First-principles data

Task: estimate the HSE06 result for ScSr2TaO6 (space group Pmm2, no. 25) (under uniaxial strain of +1.5% in the [100] direction).
Answer: computed smallest direct gap 2.947 eV